- BaNiIO6 in P312, No. 149: HSE06 calculated least direct gap 2.32 eV, calculated band gap with spin-orbit coupling 2.18 eV
- K2Ag2ThS4 in C2/m: r2SCAN+rVV10 calculated least direct gap 1.84 eV, calculated band gap with spin-orbit coupling 1.83 eV